{"formula": "amorphous TiO2 with 4.1 OH per nm²", "case": "reaction MoO2Br2 → MoO2Br* + Br*, 1.46 nm² cell", "xc": "r²SCAN+rVV10", "remark": "this method missed its lab check on barriers; one patch of a glass that a learned potential made; the saddle may be that of another motion", "activation barrier (from the adsorbed state) [eV]": 0.40, "transition-state energy (relative to the separated reactants) [eV]": -1.00}
{"formula": "Mo at the coincidence boundary between Ru (0001) and 3C-SiC (111) terminated by Si", "case": "A = 0.76 nm² per solute, coincidence lattice of 4:3 surface meshes, azimuthal rotation 30°, SiC strained by 1.4% and 1.4%", "xc": "DFT (r2SCAN)", "remark": "not checked against measurements; an idealized interface, with no sites tried inside the SiC", "free-surface segregation energy from a substitutional site in bulk Ru (negative if bound) (solute on the Ru fracture surface) [eV]": -0.34}
{"formula": "ruthenium (Ru)", "sg": "P6₃/mmc, #194", "case": "H-H pair (interstitial H), 96-atom host supercell, solutes separated by 2.25 Å, 3 host atoms adjacent to both, 6 ruthenium atoms around each hydrogen", "xc": "RPBE on rescaled r²SCAN geometries", "remark": "not checked against measurements", "binding energy (positive if they attract) [eV]": -0.030}
{"formula": "the gas-phase ion-pair formation e⁻ + VS → V⁺ + S⁻ + e⁻", "xc": "B2GP-PLYP-D3(BJ)//ωB97X-D3(BJ)", "remark": "not checked against measurements", "thermochemical threshold energy at 0 K [eV]": 8.80}
{"formula": "an isolated pair of neutral Zn and Y atoms", "case": "lowest electronic state found, head-on collision, by centre-of-mass energy", "xc": "scalar-relativistic PBE0", "remark": "not checked against measurements", "distance of closest approach (at 1000 eV) [Å]": 0.607, "distance of closest approach (at 3000 eV) [Å]": 0.4244}
{"formula": "clean (001) surface of monoclinic WO₃", "case": "ordered monolayer of the alcohol C8H18O (R-OH → RO* + H*, R = octyl, H* on a surface anion), grafting density 1.84 molecules/nm², 1 per simulation cell", "xc": "BEEF-vdW on rev-vdW-DF2 geometries", "remark": "not checked against measurements; protons moved, so the layer isn't quite the equation's product", "reaction energy per molecule (from the uncoated surface and the gas, negative if favourable) [eV]": -1.30}
{"formula": "β-silicon nitride", "sg": "P6₃/m, #176", "case": "pair made of substitutional boron on the silicon site and a nitrogen vacancy, charge +1, spin 1/2, on the N site with 3 Si at a mean 1.73 Å, about Cs symmetry, nucleus: Si with 4 N at 1.72 to 1.75 Å, 2.98 Å from the atom with the most spin, mean of 2 alike", "xc": "hybrid DFT (HSE06)", "remark": "this charge is never the stable one", "net spin on the atom (in its Voronoi cell) [electrons]": 0.004, "net s spin on the atom (in its PAW sphere) [electrons]": 0.001, "net p spin on the atom (in its PAW sphere) [electrons]": 0.001, "net d spin on the atom (in its PAW sphere) [electrons]": 0.001}
{"formula": "tetragonal germanium dioxide", "case": "substitutional copper on the germanium site, lowest-energy configuration for each charge state", "xc": "hybrid DFT (HSE06)", "remark": "the supercell may bias an open shell's anisotropy; not checked against measurements", "lowest principal value of the elastic dipole (positive if it expands the crystal) (charge -2, Fermi level at the valence band top) [eV]": 6.1, "middle principal value of the elastic dipole (positive if it expands the crystal) (charge -2, Fermi level at the valence band top) [eV]": 11.0, "highest principal value of the elastic dipole (positive if it expands the crystal) (charge -2, Fermi level at the valence band top) [eV]": 20.3}
{"formula": "hafnium silicate (HfSiO₄)", "sg": "I4₁/amd, #141", "case": "substitutional antimony on the hafnium site, lowest-energy configuration for each charge state", "xc": "DFT (r2SCAN)", "remark": "not checked against measurements", "relaxation volume (charge +1, Fermi level at the valence band top) [Å³]": -4.0, "relaxation volume (charge +1, Fermi level at the conduction band bottom) [Å³]": 0.0, "slope of the formation energy with tensile biaxial strain in the (001) plane (charge +1, Fermi level at the valence band top) [meV/%]": 113, "slope of the formation energy with tensile strain under uniaxial stress along [100] (charge +1, Fermi level at the valence band top) [meV/%]": 54}
{"formula": "ruthenium aluminide (RuAl)", "sg": "Pm-3m, #221", "case": "step along [1-10] on the (110) surface, single-height step on vicinal (3 3 -1) with 8.9 Å wide terraces, no reconstruction, PBEsol lowest-energy edge at midpoint chemical potentials, minimum coordination number 7 at Al, 0.5 extra Al atoms per repeat unit with respect to the bulk and terraces", "xc": "DFT (PBEsol)", "remark": "such dipoles came out smaller than the few measured ones", "step dipole moment per period (positive if it lowers the work function) [D]": 0.102}
{"formula": "Si(100)-(2×1), with one NH2 and one H on each dimer, and every NH2 on the same side of the row", "case": "C atom (in CO; bonded to O, and to N and Si of the surface) of reacted CO (turned into CH2NO (with NH2 from the slab, on Si)), coverage 0.85 per nm²", "xc": "r²SCAN on r²SCAN+rVV10 geometries", "remark": "other products may be lower; less sure, as electrons probably drifted into a level that the hole pulls down", "Bader charge of C (with the core hole, counting its charge) [e]": 0.02, "adsorbate's gain of Bader electrons with the core hole (which overstates the charge transfer)": 1.16}
{"formula": "the gas-phase dissociative electron attachment e⁻ + NiCl2(OH2) → NiCl(OH2)⁻ (as loosely held pieces) + Cl", "xc": "B2GP-PLYP-D3(BJ)//ωB97X-D3(BJ)", "remark": "not checked against measurements; a ground state's spin is unsure", "thermochemical threshold energy at 0 K [eV]": 3.00}
{"formula": "clean Si(001)-2×1, strained by −1.5% in its plane", "case": "reaction Sb (second layer) + Si (top layer) → Sb (top layer) + Si (second layer) (direct exchange between the top two layers; the two bonded atoms swap places directly, with no adatom or vacancy to help), 2.29 nm² cell", "xc": "r²SCAN+rVV10", "zero-point correction to the activation barrier [eV]": -0.03, "zero-point correction to the reaction energy [eV]": 0.01}
{"formula": "gas-phase ion-pair process e⁻ + TiCl(OH)₃ → TiCl(OH)₂⁺ + OH⁻ + e⁻", "xc": "ωB97M-V//ωB97X-D3(BJ)", "remark": "not checked against measurements", "thermochemical threshold energy at 0 K [eV]": 10.67}
{"formula": "orthorhombic antipolar Hf₀.₅Zr₀.₅O₂ (space group No. 61, Pbca) containing indium on 6.25% and tantalum on 6.25% of its cation sites", "case": "zero stress, one Hf₁₄Zr₁₄In₂Ta₂O₆₄ special quasirandom structure (SQS)", "xc": "r²SCAN+rVV10", "remark": "not checked against measurements", "energy relative to the polar Pca21 phase [meV per formula unit]": -15.2}
{"formula": "bare AlN(10-10)", "case": "surface Al atom (bonded to 3 N, and to C of the adsorbate; level with the adsorbate-free surface's top heavy atom) beside intact adsorbed AlMe2Cl, coverage 1.08 per nm²", "xc": "r²SCAN on r²SCAN+rVV10 geometries", "remark": "at best metastable, as a reacted form is lower", "Bader charge of Al (ground state) [e]": 2.40, "Bader charge of Al (with the core hole, counting its charge) [e]": 2.61}
{"formula": "loss of one H atom from adsorbed H₂O to the Al/Co-terminated CoAl(110) surface, leaving OH* and H*", "xc": "harmonic transition-state theory on r²SCAN+rVV10//rev-vdW-DF2", "remark": "the same calculation in rev-vdW-DF2 missed its lab check on barriers; the slab's lower magnetic state isn't used", "log10 of the forward rate constant in s⁻¹ (200 °C)": 8.9, "log10 of the forward rate constant in s⁻¹ (300 °C)": 9.5, "log10 of the forward rate constant in s⁻¹ (400 °C)": 9.9, "log10 of the backward rate constant in s⁻¹ (300 °C, per site at unit coverages)": -3.0, "log10 of the reaction probability per collision from the gas (300 °C)": -1.7}
{"formula": "bare TiN(100)", "case": "reaction C4H12NSi* + H2 → C4H13NSi + H* at a full inhibitor layer of bis(dimethylamino)dimethylsilane (bound by SiMe2(NMe2)2 → SiC4H12N* + C2H6N*; 1.1 per nm²), 1.78 nm² cell, gas at 10 Pa", "xc": "transition-state theory on rev-vdW-DF2//r²SCAN+rVV10", "remark": "r2SCAN+rVV10 missed its lab check on layers' densities and losses; its electronic state is in doubt; other bonds change too", "Arrhenius activation energy of the reaction from the adsorbed state (250 °C) [eV]": 2.27, "log10 of the rate constant of the reaction from the adsorbed state in s⁻¹ (250 °C)": -8.7, "log10 of the reverse rate constant in s⁻¹ (250 °C)": -1.1, "Arrhenius activation energy of desorption of the gaseous product (250 °C) [eV]": 0.92, "log10 of the rate constant of desorption of the gaseous product in s⁻¹ (250 °C)": 10.0, "log10 of the reaction probability per collision (250 °C)": -24.6}
{"formula": "adsorbed MoO₂(CH₃)Br on Mo(110)", "xc": "RPBE//rev-vdW-DF2", "remark": "the same calculation in rev-vdW-DF2 missed its lab check", "formation energy (against Mo(s), HBr(g), CH4(g), H2O(g) and H2(g)) [eV]": -1.98}
{"formula": "tungsten disilicide (WSi₂)", "case": "(3 1 0) surface plane, C11b structure, unreconstructed, vicinal to (110)", "xc": "r²SCAN+rVV10 on rescaled PBEsol geometries", "remark": "not checked against measurements", "surface energy [J/m²]": 2.98}
{"formula": "low-density amorphous InGaZnO₄ (4.75 g/cm³)", "case": "O atom (bonded to 1 Ga and 3 Zn at 1.96 to 2.08 Å), non-defective cell, melt-quench realization 4", "xc": "LAK on r²SCAN geometries", "remark": "such values missed their lab check; a learned potential made the glass", "quadrupole coupling C_Q of ¹⁷O [MHz]": 1.46}
{"formula": "HfZrO4", "sg": "Cmmm", "case": "La on Zr's site", "xc": "r²SCAN with HSE06 band edges + a polaron self-interaction correction", "remark": "this method missed its lab check on levels", "zero phonon line (electron capture at charge 0) [eV]": 4.73, "relaxation energy (electron capture at charge 0) [eV]": 1.19, "mean phonon energy (electron capture at charge 0) [meV]": 49, "lower bound on the Huang Rhys factor (electron capture at charge 0)": 24.3, "classical barrier to nonradiative capture (electron capture at charge 0) [eV]": 2.62, "emission width at 300 K (electron capture at charge 0) [eV]": 0.66}
{"formula": "amorphous indium gallium zinc oxide with an atomic ratio of In:Ga:Zn = 4:2:3", "case": "O atom (bonded to 1 In and 2 Ga; 3.24 Å from the defect) at interstitial H (charge +1; as a hydroxyl; nearest metals Zn at 2.4 Å, In at 2.5 Å, Zn at 2.6 Å, In at 2.7 Å and Ga at 3.0 Å)", "xc": "DFT (r2SCAN)", "remark": "not checked against measurements; a learned potential made the glass; without the cell's charged background, about 0.2 eV higher per unit of positive charge; with the core hole its sign may differ", "initial-state O 1s binding-energy shift (relative to its element's mean in the defect-free film) [eV]": -0.34, "initial-state O 1s binding-energy shift (relative to the same atom without the defect) [eV]": 0.07}
{"formula": "wurtzite Al0.75Sc0.25N with Gd on 12.5% of the cation sites", "case": "stress-free, one quasi-random Al30Sc12Gd6N48 cell, lowest unconstrained path found for polarization reversal in 48 formula units", "xc": "HSE06 on r²SCAN+rVV10 geometries", "remark": "4f levels left out", "calculated band gap (at the transition state) [eV]": 3.88}